Computed values

Crystal, Space group, System, Theory, Remark, Result
spinel Y₂MgS₄, Fd-3m, point defect F_{S}, HSE, further charges may be stable, donor level (+/0) above Ev 2.74 eV; donor level (+/0) below Ec 0.04 eV
rhombohedral SbSiTe₃, R-3, point defect N_{Te}, HSE, -, acceptor level (0/-) above Ev 0.01 eV; acceptor level (0/-) below Ec 0.91 eV
triclinic ordered Hf₀.₅Ti₀.₅O₂, P-1, "point defect V_{O}, site 2i at 0.29 0.04 0.38", r²SCAN with HSE06 band edges, further charges may be stable, double donor level (2+/+) above Ev 3.44 eV; double donor level (2+/+) below Ec 1.48 eV; donor level (+/0) above Ev 3.70 eV; donor level (+/0) below Ec 1.21 eV
monoclinic ScVO₂(SeO₃)₂, P2₁/c, "point defect v_{O}, site 4e at 0.5 0.57 0.97", DD-RSH-CAM, -, double acceptor level (-/2-) above Ev 4.96 eV; double acceptor level (-/2-) below Ec 0.79 eV
tetragonal Cu₂MoSe₄, P-42m, point defect Mn_{Cu}, HSE, -, donor level (+/0) above Ev 0.29 eV; donor level (+/0) below Ec 1.06 eV; acceptor level (0/-) above Ev 1.15 eV; acceptor level (0/-) below Ec 0.20 eV
tetragonal SrCu₂O₂, I4₁/amd, point defect Hᵢ, HSE, further charges may be stable, transition level (+/-) above Ev 1.95 eV; transition level (+/-) below Ec 1.24 eV
monoclinic ordered ZnTe₀.₅S₀.₅, Cm, "point defect Li_{Zn}, site 2a at 0.74 0 0.2", HSE, -, acceptor level (0/-) above Ev 0.05 eV; acceptor level (0/-) below Ec 2.06 eV
rhombohedral ordered Cd₀.₅Zn₀.₅Te, R3m, point defect Li_{Zn}, HSE, -, acceptor level (0/-) above Ev 0.06 eV; acceptor level (0/-) below Ec 1.62 eV